Calculated properties

compound & case & functional & remark & conduction-band offset from the electrode Fermi level (P away from the interface) [eV] & E$_{C}$ − E$_{F}$ at the interface that the polarisation points towards [eV] & hole Schottky barrier height with polarization pointing away from the interface [eV] & φ$_{Bp}$ at the interface where P points from the film into the electrode [eV] \\
\hline
a shorted capacitor of wurtzite AlN (0001) between N-ended NbN(111) electrodes & 8 cation planes thick, rock-salt NbN strained to fit the film, abrupt single-domain model & self-consistent HSE06 on r2SCAN+rVV10 geometries & the same calculation in HSE06 missed its lab check; an electrode reconstructed; a hybrid is unreliable in the metal & 4.66 & 3.52 & 0.98 & 2.12 \\
a shorted capacitor of tetragonal (P4mm) PbTiO3 (001) between RuO2-ended SrRuO3(001) electrodes & 17 cation planes thick, ending in PbO, at -3% biaxial strain, cubic perovskite SrRuO3 strained to fit the film, abrupt single-domain model & LDA on r2SCAN+rVV10 geometries & the same calculation in HSE06 missed its lab check; sensitive to spin; carriers spilled into the film in r2SCAN+rVV10, so barriers and fields reflect a pinned band edge, not the interface & 1.35 & -0.31 & 0.30 & 1.96 \\
P4mm BaTiO$_{3}$(001) ferroelectric capacitor with RuO$_{2}$-terminated SrRuO$_{3}$(001) top and bottom electrodes in short circuit & t$_{FE}$ = 13 cation layers, BaO-terminated, cubic perovskite SrRuO$_{3}$ strained to the FE lattice, sharp interfaces, single domain & TASK on r2SCAN+rVV10 geometries & the same calculation in HSE06 missed its lab check; sensitive to spin & 1.17 & 0.57 & 1.42 & 2.03 \\
shorted VN/PbTiO$_{3}$/VN ferroelectric capacitor (tetragonal P4mm film, all layers (001)-oriented) & 17 cation planes thick, ending in PbO, rock-salt VN strained to fit the film, abrupt single-domain model & r2SCAN+rVV10 & the same calculation in HSE06 missed its lab check; the electrode is strained by up to 5.3%; carriers spilled into the film in r2SCAN+rVV10, so barriers and fields reflect a pinned band edge, not the interface & -0.10 & -0.03 & 2.16 & 2.08 \\
wurtzite-phase Al$_{0.67}$Sc$_{0.33}$N(0001) layer between two aluminum (111) contacts held at the same potential & 8 cation planes thick, ordered alloy with zigzag chains of the rarer cation, fcc Al strained to fit the film, abrupt single-domain model, with 1/3 N removed and 1/3 O added for each outermost cation at its top interface, polarized away from the top interface & r2SCAN+rVV10 & the same calculation in HSE06 missed its lab check & 0.86 & 1.12 & 2.47 & 2.21 \\
a shorted capacitor of polar (Pca21) Hf0.5Zr0.5O2 (001) between N-ended VN(111) electrodes & 8 cation planes thick, ordered alloy, rock-salt VN strained to fit the film, abrupt single-domain model, polarization counted from cubic fluorite & PBEsol with a finer k-mesh on r2SCAN+rVV10 geometries & the same calculation in HSE06 missed its lab check; an electrode reconstructed; sensitive to spin & 1.69 & 2.64 & 2.42 & 1.46 \\
ferroelectric Pca2_1 Hf$_{0.5}$Zr$_{0.5}$O$_{2}$(001) film sandwiched between Ti-terminated TiN(111) electrodes under short-circuit conditions & single-domain ordered alloy with 8 cation layers, abrupt contacts to rock-salt TiN strained to the film's lattice, zero of polarization at cubic fluorite, polarized away from the top contact, where 1/2 N is added per outermost cation & r2SCAN+rVV10 & the same calculation in HSE06 missed its lab check; the film became distorted at an interface & 1.12 & 0.48 & 3.46 & 4.09 \\
MFM capacitor at V = 0 (film: Pca21 Hf$_{0.5}$Zr$_{0.5}$O$_{2}$ (001), both electrodes: W (110)) & 8 cation planes thick, ordered alloy, bcc W strained to fit the film, abrupt single-domain model, polarization counted from cubic fluorite, with 1/2 O removed for each outermost cation at its top interface, polarized toward the top interface & PBEsol on r2SCAN+rVV10 geometries & the same calculation in HSE06 missed its lab check & 1.28 & 0.87 & 2.77 & 3.18 \\
a shorted capacitor of wurtzite Al0.67Sc0.33N (0001) between Pt(111) electrodes & 8 cation planes thick, ordered alloy with zigzag chains of the rarer cation, fcc Pt strained to fit the film, abrupt single-domain model, with Al in place of all the outermost cations at its top interface, polarized toward the top interface & HSE06 band edges on the r2SCAN+rVV10 line-up & this method missed its lab check & 2.08 & 2.26 & 2.07 & 1.90 \\
short-circuited Ru(0001)/wurtzite GaN(0001)/Ru(0001) capacitor & 8 cation planes thick, hcp Ru strained to fit the film, abrupt single-domain model & LDA on r2SCAN+rVV10 geometries & the same calculation in HSE06 missed its lab check; in GaN, electron barriers came out too high and hole barriers too low & 0.77 & 1.30 & 1.18 & 0.65 \\
metal-ferroelectric-metal stack of (001)-oriented P4mm BaTiO$_{3}$ and Pt(001) electrodes at zero bias & 17 cation planes thick, ending in BaO, fcc Pt strained to fit the film, abrupt single-domain model & LDA on r2SCAN+rVV10 geometries & the same calculation in HSE06 missed its lab check & 0.42 & 0.78 & 1.36 & 1.01 \\
ferroelectric Pca2_1 Hf$_{0.5}$Zr$_{0.5}$O$_{2}$(111) film sandwiched between N-terminated MoN(0001) electrodes under short-circuit conditions & t$_{FE}$ = 6 cation layers, ordered alloy, MoN (NiAs type) strained to match the FE, single domain, abrupt electrode/FE interfaces, P = 0 for cubic fluorite & PBEsol with a finer k-mesh on r2SCAN+rVV10 geometries & the same calculation in HSE06 missed its lab check; the electrode is strained by up to 5.4%; an electrode reconstructed & 2.65 & 2.42 & 1.36 & 1.58 \\